Calculated properties

Crystal	System	Functional	Remark	Result
the reaction cyclo[C(C(C)(CH3))CHCHC(C)CHCH]* → cyclo[C(C(C)(CH3))CHCC(C)CHCH]* + H* on Ru(10-11)	-	rev-vdW-DF2	not checked against measurements	energy change of the surface reaction, each species adsorbed on its own 0.06 eV
cyclo[C(CH2CH3)CH2CH2CH2CH]* + * → cyclo[C(CH2CH3)CH2CH2CHCH]* + H* over Rh(111)	-	rev-vdW-DF2	not checked against measurements	energy change of the surface reaction, each species adsorbed on its own -0.41 eV
breakup of a C6 chain into 2 CCC units (all species adsorbed) on the (110) face of molybdenum	chain-C6: a chain of bare carbon atoms	rev-vdW-DF2	not checked against measurements	energy change of the surface reaction, each species adsorbed on its own -0.11 eV
α-cristobalite SiO2(101) surface with a single-silanol density of 4.9 nm⁻²	reaction O-SiMe2(NMe2)* + O3 → O-SiMe2(NMeCH2-OOOH)* (oxidant's insertion; following O-H* + SiMe2(NMe2)2 → O-SiMe2(NMe2)* + HNMe2; the grafted Si is bonded to one O of the surface), 1.63 nm² cell	RPBE//r2SCAN+rVV10	not checked against measurements	reaction energy ΔE, separated reactants → product -1.46 eV; energy of reaction from isolated reactants to product, at the best site identified -1.53 eV
Br atom transfer from adsorbed TaBr2 to the Al-terminated Al3Ta(110) surface, leaving TaBr*	-	r2SCAN+rVV10//rev-vdW-DF2	this method puts whole depositions too far uphill	energy change of the surface reaction, each species adsorbed on its own 0.39 eV